First-principles data

Q: What does rev-vdW-DF2 give for PtNO2F6 [Cmmm, #65] (at 2 GPa)?
A: The average DOS within approximately ±0.2 eV of the Fermi level is 0.677 states/eV per atom, the near-E_F spin polarization is -66.65 % and the maximum spin magnetic moment on a single atom is 0.445 μB.

Task: estimate the LDA result for HfTaNbN3 [P3m1, #156].
Answer: average DOS within approximately ±0.2 eV of the Fermi level 0.414 states/eV per atom

Q: What does BEEF-vdW give for Y2Fe2CGe2 [C2/m, #12]?
A: The average DOS within approximately ±0.2 eV of the Fermi level is 0.562 states/eV per atom.

Task: estimate the HISS+SOC result for Ca2RuCoSn4 [Amm2, #38].
Answer: average DOS within approximately ±0.2 eV of the Fermi level 0.433 states/eV per atom

Q: What does HSE06 give for ZrGeW2Si2 [Amm2, #38]?
A: The average DOS within approximately ±0.2 eV of the Fermi level is 0.336 states/eV per atom.

Q: What does HISS give for Ba3Al2In4 [C2/m, #12]?
A: The average DOS within approximately ±0.2 eV of the Fermi level is 0.367 states/eV per atom.

Task: estimate the HSE06 result for CaCuFeP2 [I-4m2, #119] (remark: not the ground state).
Answer: average DOS within approximately ±0.2 eV of the Fermi level 0.122 states/eV per atom, near-E_F spin polarization -3.96 % and maximum spin magnetic moment on a single atom 2.588 μB

Q: What does mBEEF give for BeHgGe2N4 [C222, #21]?
A: The average DOS within approximately ±0.2 eV of the Fermi level is 0.170 states/eV per atom.

Q: What does LAK give for BaAl2NbO6 [I-42m, #121]?
A: The average DOS within approximately ±0.2 eV of the Fermi level is 0.383 states/eV per atom.

Q: What does r²SCAN give for Pd5Sn2 [P4/mmm, #123]?
A: The average DOS within approximately ±0.2 eV of the Fermi level is 0.179 states/eV per atom, the modulus of rigidity (Hill average) is 53.47 GPa, the E_VRH is 143.2 GPa, the C11 is 196.7 GPa, the C12 is 119.3 GPa and the C13 is 128.6 GPa.

Q: What does vdW-DF-cx give for NbRu2In [Fm-3m, #225]?
A: The average DOS within approximately ±0.2 eV of the Fermi level is 0.112 states/eV per atom, the modulus of rigidity (Hill average) is 105.5 GPa, the E_VRH is 274.5 GPa, the C11 is 357.9 GPa, the C12 is 165.3 GPa and the C44 is 112.2 GPa.

Q: What does r2SCAN+rVV10 give for Sc2ZrNiCu2Al3 [Amm2, #38] ((100) plane strained biaxially by +2.25%)?
A: The average DOS within approximately ±0.2 eV of the Fermi level is 0.458 states/eV per atom and the ⟨σ_∥⟩ (tension positive) is 2.049 GPa.

Q: What does SCAN+rVV10 give for NbWMo [P3m1, #156] (at 16 GPa)?
A: The average DOS within approximately ±0.2 eV of the Fermi level is 0.445 states/eV per atom and the mean Fermi speed is 8.717 10⁵ m/s.

Q: What does r²SCAN give for Ca4NiCo3 [Pmm2, #25]?
A: The average DOS within approximately ±0.2 eV of the Fermi level is 0.703 states/eV per atom, the near-E_F spin polarization is -38.81 % and the maximum spin magnetic moment on a single atom is 1.564 μB.

Task: estimate the LDA result for Tl2Sc2As2O [I4/mmm, #139].
Answer: average DOS within approximately ±0.2 eV of the Fermi level 0.168 states/eV per atom

Task: estimate the PBEsol result for MgScIr4 [F-43m, #216] (at the lattice parameters of MgYIr4).
Answer: average DOS within approximately ±0.2 eV of the Fermi level 0.924 states/eV per atom, modulus of rigidity (Hill average) 74.97 GPa, E_VRH 198.6 GPa, C11 253.5 GPa, C12 156.6 GPa and C44 100.4 GPa

Q: What does PBEsol give for MnFe [Pm-3m, #221]?
A: The average DOS within approximately ±0.2 eV of the Fermi level is 1.081 states/eV per atom, the mean Fermi speed is 3.319 10⁵ m/s, the near-E_F spin polarization is 45.20 %, the maximum spin magnetic moment on a single atom is 1.800 μB and the total energy with respect to the CuPt structure type is 59.21 meV/atom.

Q: What does SCAN give for L12 ZrIr3 [Pm-3m] (at 2 GPa)?
A: The average DOS within approximately ±0.2 eV of the Fermi level is 0.614 states/eV per atom and the mean Fermi speed is 5.495 10⁵ m/s.

Task: estimate the PBEsol result for CaCuTe2 [P4/mmm].
Answer: average DOS within approximately ±0.2 eV of the Fermi level 0.572 states/eV per atom and mean Fermi speed 4.621 10⁵ m/s

Q: What does r²SCAN give for RhCo3 [Imm2]?
A: The average DOS within approximately ±0.2 eV of the Fermi level is 0.801 states/eV per atom, the mean Fermi speed is 3.477 10⁵ m/s, the near-E_F spin polarization is -60.55 %, the maximum spin magnetic moment on a single atom is 1.988 μB and the orbital moment m_orb of the most strongly magnetic element is 0.090 μB.

Q: What does rev-vdW-DF2 give for HfZrVTe6 [R3, #146]?
A: The average DOS within approximately ±0.2 eV of the Fermi level is 0.515 states/eV per atom, the near-E_F spin polarization is 62.06 % and the maximum spin magnetic moment on a single atom is 1.572 μB.

Task: estimate the r2SCAN-L result for WAlO4 [Cmmm, #65] (biaxially strained by +1.5% in the (001) plane, cell otherwise fixed).
Answer: average DOS within approximately ±0.2 eV of the Fermi level 0.186 states/eV per atom, ΔE vs. the undeformed cell 7.535 meV/atom and ⟨σ_∥⟩ (tension positive) 8.594 GPa

Task: estimate the vdW-DF result for TiZnCd2In3 [C2/m].
Answer: average DOS within approximately ±0.2 eV of the Fermi level 0.360 states/eV per atom

Task: estimate the HSE06 result for Hf3VNi4 [P4/mmm].
Answer: average DOS within approximately ±0.2 eV of the Fermi level 0.499 states/eV per atom, near-E_F spin polarization -0.91 % and maximum spin magnetic moment on a single atom 2.052 μB

Task: estimate the LAK result for Ge2S2SeTe [Pm, #6] ((100) plane strained biaxially by +1.5%).
Answer: average DOS within approximately ±0.2 eV of the Fermi level 0.236 states/eV per atom

Q: What does r²SCAN give for Ru2B3 [P63/mmc, #194]?
A: The average DOS within approximately ±0.2 eV of the Fermi level is 0.190 states/eV per atom.

Q: What does r²SCAN give for VTi2Si2C5 [P3m1] (+1.5% biaxial strain in the (11-20) plane)?
A: The average DOS within approximately ±0.2 eV of the Fermi level is 0.361 states/eV per atom, the near-E_F spin polarization is 58.03 % and the maximum spin magnetic moment on a single atom is 0.541 μB.

Q: What does HSE03 give for Hf3Ga2 [P4/mbm, #127]?
A: The average DOS within approximately ±0.2 eV of the Fermi level is 0.906 states/eV per atom.

Q: What does v2-sregTM give for NdZnAl [P-62m, #189] (remark: doubtful)?
A: The average DOS within approximately ±0.2 eV of the Fermi level is 1.725 states/eV per atom.

Task: estimate the BLYP result for FeRh4Si2 [R-3m].
Answer: average DOS within approximately ±0.2 eV of the Fermi level 0.329 states/eV per atom, near-E_F spin polarization 5.49 % and maximum spin magnetic moment on a single atom 2.974 μB

Task: estimate the PBEsol result for Fe4AlSi3 [P4/mmm, #123].
Answer: average DOS within approximately ±0.2 eV of the Fermi level 0.446 states/eV per atom

Task: estimate the r²SCAN result for U3Ru2NiAl3 [P-62m, #189].
Answer: average DOS within approximately ±0.2 eV of the Fermi level 1.147 states/eV per atom, near-E_F spin polarization 45.47 % and maximum spin magnetic moment on a single atom 1.903 μB